Q: What does GGA-PBEsol give for rhombohedral KNbO3 in R3m (biaxially strained by -2% in the (0001) plane)?
A: The static dielectric constant is 53.2.
Experiment gives unstrained KNbO3 (Amm2) a static permittivity of 700 (293 K, approximate value).

Task: estimate the r²SCAN result for Li2BeSiTe4 in I-4 (at 4 GPa).
Answer: static dielectric constant 8.0

Task: estimate the r²SCAN+D3(BJ) result for NaLiH4O2BrI in Pm (at 2 GPa).
Answer: static dielectric constant 8.1

Q: What does r²SCAN+D3(BJ)-ATM give for YAgSe2 (yttrium silver selenide) in P-3m1?
A: The static dielectric constant is 20.4.

Q: What does GGA-PBEsol give for hexagonal Ga2S3 (biaxially strained by -2% in the (0001) plane)?
A: The static dielectric constant is 10.5.
Experiment gives unstrained Ga2S3 (γ, F-43m) a static permittivity of 7.5 (298 K, infrared reflectivity).

Task: estimate the r²SCAN result for RbAgAu2Se2 (rubidium silver gold selenide) in C2/m.
Answer: static dielectric constant 8.7

Q: What does GGA-PBEsol give for LiNb3O8 in Cm?
A: The static dielectric constant is 30.6.
When LiNb3O8 (P21/c) is measured, the static permittivity is 34 (ceramic, at microwave frequency).

Q: What does r²SCAN give for Cd3Al2Te6 in R3 (on the lattice of Zn3Al2Te6)?
A: The static dielectric constant is 9.7.